DFT results

According to r2SCAN, hexagonal RuZrY (P-62m) has a mean Bader atomic volume of yttrium of 16.4 Å3, a mean Bader atomic volume of zirconium of 17.8 Å3 and a mean Bader atomic volume of ruthenium of 31.6 Å3.
According to r2SCAN, YMg2In (P4/mmm) has a mean Bader atomic volume of yttrium of 19.5 Å3, a mean Bader atomic volume of magnesium of 16.2 Å3 and a mean Bader atomic volume of indium of 45.5 Å3.
According to r2SCAN, orthorhombic InZn₂Sr (Pmma) has a mean Bader atomic volume of strontium of 20.5 Å3, a mean Bader atomic volume of zinc of 18.7 Å3 and a mean Bader atomic volume of indium of 34.6 Å3.
At the r²SCAN+U level, triclinic Mo₂P₃O₁₂ (P-1) shows a mean Bader atomic volume of molybdenum of 9.9 Å3, a mean Bader atomic volume of phosphorus of 2.8 Å3 and a mean Bader atomic volume of oxygen of 16.1 Å3.
According to r²SCAN+U, trigonal MoBaRbF₆ (P-31c) has a mean Bader atomic volume of rubidium of 26.7 Å3, a mean Bader atomic volume of barium of 27.5 Å3, a mean Bader atomic volume of molybdenum of 13.4 Å3 and a mean Bader atomic volume of fluorine of 17.1 Å3.
At the r²SCAN+rVV10 level, H5IO6 (P21/c) shows a mean Bader atomic volume of hydrogen of 1.5 Å3, a mean Bader atomic volume of iodine of 8.4 Å3 and a mean Bader atomic volume of oxygen of 15.2 Å3.
At the r2SCAN level, cubic AlPtRhMg (F-43m) shows a mean Bader atomic volume of magnesium of 4.7 Å3, a mean Bader atomic volume of rhodium of 21.1 Å3, a mean Bader atomic volume of platinum of 25.3 Å3 and a mean Bader atomic volume of aluminum of 5.6 Å3.
According to r2SCAN, cubic In₂Ni₆C (Fm-3m) has a mean Bader atomic volume of nickel of 11.5 Å3, a mean Bader atomic volume of indium of 14.7 Å3 and a mean Bader atomic volume of carbon of 7.8 Å3.
According to r2SCAN, triclinic AgSr₂F₆ (P-1) has a mean Bader atomic volume of silver of 16.0 Å3, a mean Bader atomic volume of strontium of 16.4 Å3 and a mean Bader atomic volume of fluorine of 15.0 Å3.
At the r2SCAN level, kesterite copper zinc silicon selenide shows a mean Bader atomic volume of copper of 15.2 Å3, a mean Bader atomic volume of zinc of 14.4 Å3, a mean Bader atomic volume of silicon of 9.4 Å3 and a mean Bader atomic volume of selenium of 28.7 Å3.
At the r2SCAN level, orthorhombic Al₂GaPd₂NiHf₃ (Amm2) shows a mean Bader atomic volume of hafnium of 14.1 Å3, a mean Bader atomic volume of nickel of 21.3 Å3, a mean Bader atomic volume of palladium of 24.5 Å3, a mean Bader atomic volume of gallium of 16.6 Å3 and a mean Bader atomic volume of aluminum of 10.1 Å3.
According to r²SCAN+rVV10, monoclinic GeTeSe (P2₁/m) has a mean Bader atomic volume of germanium of 18.1 Å3, a mean Bader atomic volume of tellurium of 33.0 Å3 and a mean Bader atomic volume of selenium of 29.6 Å3.